Computed values

Within r²SCAN, tetragonal CaCoCuGe$_{2}$ (I$\bar{4}$m2) is found to have a mean atoms-in-molecules (AIM) basin volume for Ca of 13.3 Å3, a mean atoms-in-molecules (AIM) basin volume for Co of 14.8 Å3, a mean atoms-in-molecules (AIM) basin volume for Cu of 14.7 Å3 and a mean atoms-in-molecules (AIM) basin volume for Ge of 20.8 Å3. Within r²SCAN, orthorhombic In$_{2}$GeS$_{4}$ (Pnma) is found to have a mean atoms-in-molecules (AIM) basin volume for In of 16.5 Å3, a mean atoms-in-molecules (AIM) basin volume for Ge of 19.6 Å3 and a mean atoms-in-molecules (AIM) basin volume for S of 26.5 Å3. tetragonal Zr$_{2}$AgZn (P4mm) was studied in r²SCAN, where its mean atoms-in-molecules (AIM) basin volume for Zr equals 19.1 Å3, its mean atoms-in-molecules (AIM) basin volume for Ag equals 21.2 Å3 and its mean atoms-in-molecules (AIM) basin volume for Zn equals 17.1 Å3. C22H26CdCl2N6O12 (P-1) was studied in r2SCAN+rVV10, where its mean atoms-in-molecules (AIM) basin volume for N equals 14.8 Å3, its mean atoms-in-molecules (AIM) basin volume for H equals 4.5 Å3, its mean atoms-in-molecules (AIM) basin volume for Cd equals 14.9 Å3, its mean atoms-in-molecules (AIM) basin volume for C equals 9.8 Å3, its mean atoms-in-molecules (AIM) basin volume for O equals 16.7 Å3 and its mean atoms-in-molecules (AIM) basin volume for Cl equals 5.4 Å3. rhombohedral TiW$_{7}$ (R$\bar{3}$m) was studied in r²SCAN, where its mean atoms-in-molecules (AIM) basin volume for Ti equals 9.6 Å3 and its mean atoms-in-molecules (AIM) basin volume for W equals 16.7 Å3. orthorhombic SrY$_{4}$S$_{6}$ (Cmcm) was studied in r²SCAN, where its mean atoms-in-molecules (AIM) basin volume for Sr equals 18.7 Å3, its mean atoms-in-molecules (AIM) basin volume for Y equals 15.0 Å3 and its mean atoms-in-molecules (AIM) basin volume for S equals 29.8 Å3. BaCaNiF7 (P21/c) was studied in r2SCAN+U, where its mean atoms-in-molecules (AIM) basin volume for Ba equals 23.8 Å3, its mean atoms-in-molecules (AIM) basin volume for Ca equals 11.6 Å3, its mean atoms-in-molecules (AIM) basin volume for Ni equals 7.1 Å3 and its mean atoms-in-molecules (AIM) basin volume for F equals 13.9 Å3. hexagonal LaMgCu (P$\bar{6}$2m) was studied in r²SCAN, where its mean atoms-in-molecules (AIM) basin volume for La equals 26.3 Å3, its mean atoms-in-molecules (AIM) basin volume for Mg equals 10.9 Å3 and its mean atoms-in-molecules (AIM) basin volume for Cu equals 34.4 Å3.